DFT results

Calculations on O-vacancy defect near the interface of an amorphous Al2O3 film on amorphous In3GaZn2O8 (a-In3GaZn2O8 side of interface 1, d = 1.3 Å) with DFT (r2SCAN) (remark: one site in one model; one charge is only metastable; the glass itself may hold the carrier; a nearby site is lower; a lower state of another sort isn't counted; a lower structure may be missing; the same calculation in HSE06 missed its lab check) yield a (+2/0) charge transition level above the a-In3GaZn2O8 VBM of 1.81 eV.
Calculations on H_i near the a-HfO2/a-In3GaZn2O8 interface (distance to interface 1 = 3.0 Å, in a-In3GaZn2O8, CN(O) = 1 at q = +1, CN(Hf) = 1 and CN(Zn) = 1 at q = -1) with hybrid DFT (HSE06) (remark: one site in one model; one charge is only metastable; this method missed its lab check) yield a (+1/0) charge transition level above the a-In3GaZn2O8 VBM of 5.32 eV, a (+1/0) charge transition level below the CBM of amorphous In3GaZn2O8 of -3.06 eV, a (+1/0) charge transition level above the a-HfO2 VBM of 5.62 eV and a (+1/0) charge transition level below the CBM of amorphous HfO2 of -0.07 eV.